Calculated properties

Calculations on the CCOH adsorbate on Ru(10-11) with rev-vdW-DF2 (remark: this method missed its lab check) yield a formation energy (against CH4(g), H2O(g) and H2(g)) of 2.03 eV.
With r²SCAN+rVV10//rev-vdW-DF2, we obtain for CH2CHCH(CH2)O adsorbed on Mo(110) (remark: the same calculation in rev-vdW-DF2 missed its lab check) a formation energy (against CH4(g), H2O(g) and H2(g)) of 2.14 eV.
With r²SCAN+rVV10//rev-vdW-DF2, we obtain for NH adsorbed on the Rh(111) surface with 7.9 preadsorbed NH per nm² (simulation cell of 1.01 nm² in the surface plane) (remark: the same calculation in rev-vdW-DF2 missed its lab check on clean surfaces; the slab's lower magnetic state isn't used) a formation energy (against NH3(g) and H2(g)) of 1.12 eV and a change in adsorption energy from the clean surface (positive if weaker) of 1.40 eV.
With HISS, we obtain for fluorine interstitial in low-density a-InGaZnO4 with a density of 5.53 g cm⁻³ (fluoride site in the -1 state, F–cation distances 1.94 Å (Ga) and 2.17 Å (In), E_F at the CB edge, ref. ½F2) (remark: a learned potential made the glass; not checked against measurements; one site in one model) a formation energy (charge -1) of -3.96 eV.
Calculations on the CHCHCHCHCCHC adsorbate on Ir(111) with optB88-vdW//rev-vdW-DF2 (remark: the same calculation in rev-vdW-DF2 missed its lab check) yield a formation energy (against CH4(g) and H2(g)) of 6.44 eV.